Q: What does DFT (PBEsol) give for Pd₂P₄S₅O₇ (space group P1) (remark: doubtful: the cell and its end members may not have kept one structure)?
A: The energy of mixing from PdP2O6 and PdP2S6 in the Pmna structure is -4.719 meV/atom.